DFT results

According to HSE06+D3(BJ), Hf3Se4Te2 in P3m1 has a density of states within about 0.4 eV of the Fermi energy of 0.096 states/eV per atom.

At the DFT-PBEsol level, Ag on the Zn site in Zn₄Cu₃Ru in P4/mmm (substitution level 1/16) shows a density of states within about 0.4 eV of the Fermi energy of 0.360 states/eV per atom.

According to DFT-HSE06, Cr on the vanadium site (site 1 of 4) in V₈Ti₃Zr in P3m1 (substitution level 1/24) (remark: doubtful: it relaxed to a cell whose proportions differ from the given one's by over 8%) has a density of states within about 0.4 eV of the Fermi energy of 0.977 states/eV per atom.

At the DFT-HSE06 level, Ti substituting for V in VTa4NbC6 in P3m1 (1 in 4) shows a density of states within about 0.4 eV of the Fermi energy of 0.259 states/eV per atom.